formula & case & functional & remark & result \\
\hline
In-Ga-Zn oxide (amorphous, 10:1:1 metal atomic ratio) & O atom (bonded to 2 In and 1 Ga; 3.60 Å from the defect) at an O vacancy holding one H (charge +1; as H on metal; the missing O was bonded to 3 In; nearest metals In at 2.1 Å, In at 2.2 Å, In at 2.3 Å, In at 3.5 Å and In at 3.8 Å) & LAK on r²SCAN geometries & such values missed their lab check; a learned potential made the glass & C_Q(¹⁷O) 5.04 MHz \\
amorphous In-Ga oxide (In:Ga = 1:1) & Ga atom (neighbours O at 1.82, 1.88, 1.94, 2.00 and 2.01 Å; nearest metal Ga at 2.99 Å; 2.38 Å from the defect) at interstitial H (charge +1; as a hydroxyl; nearest metals Ga at 2.4 Å, Ga at 2.5 Å, In at 2.5 Å, In at 2.6 Å and Ga at 3.1 Å) & LAK on r²SCAN geometries & such values missed their lab check; a learned potential made the glass & quadrupole interaction constant C_Q of the ⁷¹Ga nucleus -17.8 MHz; EFG tensor asymmetry 0.47 \\